Calculated properties

Fr2NiCl6(110) surface [Fm-3m, No. 225], 3.6 Å thick film / EV93 / calculated bandgap energy 1.13 eV
TaNb4 [I4/m] / HSE12s / calculated bandgap energy 0.00 eV
Mg2NiO3 [P-3m1], (11-20) surface, 8.9 Å film / HISS / calculated bandgap energy 3.55 eV
CaRhSn2 [P21/m, No. 11] / r2SCAN / calculated bandgap energy 0.00 eV
CaMgPt2Al(100) surface [I-4m2, No. 119], 8.2 Å thick film / rev-vdW-DF2 / calculated bandgap energy 0.00 eV
PbTe [P63/mmc] / HISS / calculated bandgap energy 0.53 eV; vs experiment: PbTe (cubic, Fm-3m): band gap 0.29 eV (300 K)
BaZn [Pm-3m] / vdW-DF-cx / calculated bandgap energy 0.00 eV
Zn5Hg3Se4Te4 [Cm, No. 8] / HSE06 / calculated bandgap energy 0.57 eV